{"compound": "anatase TiO2", "space_group": "No. 141", "system": "substitutional Mg impurity at the Ti site, most favourable atomic arrangement for each defect charge", "method": "HSE", "remark": "an unsure charge correction; not checked against measurements", "formation energy relative to the unstrained crystal at +1.5% hydrostatic volume strain, charge -2, Fermi energy at the valence band edge [meV]": -76, "strain-induced shift in formation energy under +2% in-plane biaxial strain on (001), q = -2, EF = E_VBM [meV]": -319, "formation energy change ΔE_form at the VBM for defect charge -2 (uniaxial stress ∥ [100], +1% strain) [meV]": -59}
{"compound": "InGaZnO4", "space_group": "P2/m", "system": "Re on Ga's site, with its cations ordered, in its lowest form at each charge", "method": "HSE", "remark": "it may have changed its form; not checked against measurements", "formation energy relative to the unstrained crystal at +1.5% hydrostatic volume strain, charge +4, Fermi energy at the valence band edge [meV]": -441}
{"compound": "zincblende GaAs", "space_group": "No. 216", "system": "As self-interstitial, most favourable atomic arrangement for each defect charge", "method": "HSE", "remark": "a charge isn't stable at this strain", "ΔE^f (q = 0, hydrostatic, ΔV/V0 = +1.5%) [meV]": -175, "formation energy relative to the unstrained crystal at -2% biaxial strain in the (001) plane, most stable orientation, defect charge 0 [meV]": 228, "formation energy relative to the unstrained crystal at +2% biaxial strain in the (001) plane, most stable orientation, defect charge 0 [meV]": -351, "E_form(ε = +1%) − E_form(ε = 0), uniaxial σ ∥ [110], q = 0, lowest-energy orientation [meV]": -108}
{"compound": "monoclinic HfO2", "system": "substitutional Hg impurity at the Hf site, most favourable atomic arrangement for each defect charge", "method": "HSE", "remark": "the supercell may bias an open shell's anisotropy; a charge isn't stable at this strain; not checked against measurements", "formation energy relative to the unstrained crystal at +1.5% hydrostatic volume strain, charge -1, Fermi energy at the valence band edge [meV]": -161, "strain-induced shift in formation energy under +2% in-plane biaxial strain on (001), q = -1, EF = E_VBM [meV]": -383}
{"compound": "diamond cubic Si", "space_group": "Fd-3m", "system": "Zn on Si's site next to a vacancy of Si, in its lowest form at each charge", "method": "HSE", "remark": "the spin is unsure", "formation energy relative to the unstrained crystal at +1.5% hydrostatic volume strain, charge -2, Fermi energy at the valence band edge [meV]": 86, "ΔEf at +2% biaxial strain in the (001) plane, lowest-energy defect orientation, q = -2, EF = E_VBM [meV]": -258, "change in defect formation energy at +1% strain under uniaxial stress along [110] for charge state -2, most favorable orientation, Fermi level at the VBM [meV]": -76}